DFT results

Cd4HgZnTe6 (P3m1), +1% axial strain in the [0001] direction by GLLB-SC -> theoretical lowest direct band-gap energy E_dir 0.682 eV
CoNi4Fe3 (Cmm2) by GGA-PBEsol -> density 8.947 g cm⁻³, avg. NN distance rNN 2.432 Å, length of lattice vector a 4.916 Å, unit-cell edge length b 6.980 Å, lattice parameter c 4.989 Å, average nearest-neighbor distance at the 12-coordinate Fe site 2.480 Å
Nb3MoN3 (Immm) by SevenNet-l3i5 (machine-learned potential) (remark: without LO-TO splitting) -> maximum zone-center phonon frequency (no LO-TO splitting) 476 cm⁻¹
AgCuSnTe3 (P21/m) by PET-OMAD-S (machine-learned potential) -> E_f -0.08 eV per atom
Rb2NaNF6 (Fm-3m) by DD-r2SCANH -> theoretical lowest direct band-gap energy E_dir 6.443 eV
Ru3Ni (Pmm2) by GGA-PBEsol -> polycrystalline transverse sound velocity 3.591 km/s, θD from the mean sound velocity 511.6 K
WMo2Se6 (P-6m2) by GFN1-xTB (tight binding) (remark: doubtful: it relaxed to a cell whose proportions differ from the given one's by over 8%) -> directional harmonic mean hole mass ⟨1/mh*⟩⁻¹ 0.827 m₀
Zr2ZnAl (P4/mmm) by DFT-LDA -> mean atomic volume 17.7 Å^3/atom
vacancy-ordered double perovskite Rb2SeBr6 (Fm-3m) by DFT-LDA (remark: doubtful) -> directional harmonic mean hole mass ⟨1/mh*⟩⁻¹ 1.143 m₀
Ti6CoCu (I4/mmm) by GGA-PBEsol -> theoretical E_gap 0.00 eV
Ir7Hg (Fm-3m), with the lattice vectors of Ir7In by PET-OMAD-S (machine-learned potential) -> B0 302 GPa
Sc2Bi2Sb2Te9 (Cm), at 1 GPa by HSE06+D3(BJ) -> theoretical E_gap 0.90 eV